Computed values

compound & symmetry & theory & result \\
\hline
Ti$_4$IrN$_2$ & Cmcm & DFT-r2SCAN & Ti–N nearest-neighbor distance 2.09 Å; Ti–Ir nearest-neighbor distance 2.50 Å \\
Sr$_2$ZrVO$_6$ & P$\bar{1}$ & r²SCAN+U & volume 12.7 Å³/atom \\
Y2ScSe4 & Imma & r²SCAN+rVV10 & unscreened Drude plasma energy 3.43 eV; lowest principal unscreened plasma frequency 3.15 eV; lowest plasmon energy 1.32 eV; transparency bandwidth above the plasmon resonance 0.14 eV; solar energy absorption of an opaque layer 68 %; T$_{vis}$ of a 10 nm film 82 % \\
Sr$_4$Ru$_3$O$_{12}$ & Pmn2$_1$ & DFT-r2SCAN & net magnetization 0.12 μB/atom \\
TiRhPdGe & I$\bar{4}$m2 & DFT-r2SCAN & mean Bader basin volume V$_{Bader}$ of Ti 9.4 Å³; mean Bader basin volume V$_{Bader}$ of Rh 16.9 Å³; mean Bader basin volume V$_{Bader}$ of Pd 16.2 Å³; mean Bader basin volume V$_{Bader}$ of Ge 15.2 Å³ \\
CaTeO3 & Pnma & DFT-r2SCAN & ⟨q$_{Bader}$⟩(Ca) 1.63 e; ⟨q$_{Bader}$⟩(Te) 2.29 e; ⟨q$_{Bader}$⟩(O) -1.31 e \\
MnGa$_2$Al$_6$ & P$\bar{6}$2m & DFT-r2SCAN & volume 15.6 Å³/atom \\
La$_2$TaIr$_3$ & R$\bar{3}$m & DFT-r2SCAN & mean Bader basin volume V$_{Bader}$ of La 19.3 Å³; mean Bader basin volume V$_{Bader}$ of Ta 15.2 Å³; mean Bader basin volume V$_{Bader}$ of Ir 22.3 Å³ \\
HfFeSb & F-43m & DFT-r2SCAN & Fe–Sb nearest-neighbor distance 2.65 Å; Hf–Fe nearest-neighbor distance 2.65 Å \\
Sr$_2$Ni$_5$Zn$_5$ & Pmmm & DFT-r2SCAN & ħω_p 4.27 eV; Fermi velocity v$_F$ (rms) 5.02 ×10⁵ m/s; product of resistivity and mean free path 14.5 ×10⁻¹⁶ Ω m²; minimum plasma frequency 3.01 eV; maximum plasma frequency 6.01 eV; product of resistivity and electron mean free path along the most favourable axis 8.21 ×10⁻¹⁶ Ω m² \\
Ag$_2$CdO$_4$ & I4$_1$/amd & DFT-r2SCAN & VB1–VB2 splitting 0.00 eV \\
SrZr$_6$O$_2$F$_{22}$ & P6$_3$mc & DFT-r2SCAN & ΔH$_f$ -4.06 eV/atom \\
CsNaNiH$_6$ & P312 & DFT-r2SCAN & energy above the convex hull 63 meV/atom; cohesive energy E$_c$ 2.47 eV/atom; volumetric mass density 2.61 g/cc \\
Sr$_3$GeBr$_2$ & Immm & r²SCAN+rVV10 shifted to the HSE06 gap & static index of refraction (electronic only) 3.04; optical permittivity ε$_{opt}$ 9.25; optical constant n at 589 nm 2.80; Δn(λ → ∞) 0.528; birefringence value (Δn) at λ = 589 nm 0.973; direct absorption onset at α = 1 μm⁻¹ 0.50 eV \\
Sc$_4$BiP$_2$ & Cmcm & DFT-r2SCAN & electronic DOS at the Fermi energy 0.60 per eV per atom \\
K$_5$SrNbP$_4$ & Cc & r²SCAN+rVV10 & volume 30.7 Å³/atom \\
Pd5ZnP & P4/mmm & DFT-r2SCAN & volume 14.7 Å³/atom \\
Li$_2$NiPdCd$_2$In$_2$ & P$\bar{4}$m2 & DFT-r2SCAN & reflectance trough wavelength 480 nm; reflectivity at the dip 48 % \\
Cs2TcBrCl5 & I4mm & r²SCAN+rVV10 & volume 29.9 Å³/atom \\
Cs$_2$LiMoF$_6$ & Fm$\bar{3}$m & DFT-HSE06 & magnitude of the largest Mo magnetic moment within atomic spheres 1.77 μB \\
RhCu2Zn3 & Cmmm & DFT-r2SCAN & reflectance at 450 nm 50 %; reflectance at 550 nm 61 %; reflectance at 633 nm 69 %; reflectance at 650 nm 70 % \\
Fr$_2$NaRh$_3$F$_{12}$ & R$\bar{3}$m & DFT-r2SCAN & CBM effective mass 4.70 m_e \\
MnPdTiSe$_4$ & Cm & DFT-r2SCAN & orbital-resolved DOS at E$_F$ for Mn 3d (eV⁻¹ per Mn atom) 0.24; orbital-resolved DOS at E$_F$ for Pd 4d (eV⁻¹ per Pd atom) 0.84; orbital-resolved DOS at E$_F$ for Ti 3d (eV⁻¹ per Ti atom) 0.62; orbital-resolved DOS at E$_F$ for Se 4p (eV⁻¹ per Se atom) 0.38 \\
Ca4Mn3O3(BO3)3(CO3) & P63 & r²SCAN+U & B$_0$ 114 GPa \\